First-principles data

TaNb₄VN₆ (space group P-6) (uniaxial ε_[1-100] = +2%, ε_⊥ = 0) was studied in LDA, where its density of states within about 0.4 eV of the Fermi level equals 0.234 states/eV per atom.
Within r2SCAN, Ta₃VO₁₀ (space group Pm) ((001) biaxial strain, ε_∥ = +1.6%, ε_⊥ = 0) (remark: doubtful) is found to have a mean electron mass of 2.95 electron masses.
Fe₂CoPd (space group P4/mmm) was studied in EAM (force field), where its shear modulus (Hill average) equals 49.87 GPa, its Young's modulus (Hill average) equals 135.3 GPa, its elastic constant C11 equals 186.4 GPa, its elastic constant C12 equals 142.7 GPa, its elastic constant C13 equals 142.2 GPa and its elastic constant C33 equals 190.6 GPa.
Within PBEsol, Pb₄TiRuTa₂O₁₂ (space group I4/mmm) is found to have a calculated band gap of 0.00 eV.